DFT results

Calculations on Zr₆RuO (space group P1̄, No. 2) (non-spin-polarized) with r2SCAN yield a formation energy per atom of -0.89 eV atom⁻¹. In experiments on Na2MoO4 (Fd-3m), the formation enthalpy is -368 kcal/mol, or -2.28 eV/atom (298 K). With r2SCAN, we obtain for alpha-sodium molybdate a formation energy per atom of -2.24 eV atom⁻¹.